First-principles data

formula  symmetry  case  functional  result
BaZn(BO3)F  P-6  Ho_Ba defect, in the growth that favours it most  r2SCAN with HSE06 band edges  formation energy with Fermi level at valence band top (charge +1) -1.76 eV; formation energy with Fermi level at valence band top (charge 0) 3.52 eV; formation energy with Fermi level at valence band top (charge -1) 7.25 eV
Ba2InSn  P21/m  (10-1) slab, 2 Ba termination above InSn, from the bulk band edges  HSE06  ionization potential 2.30 eV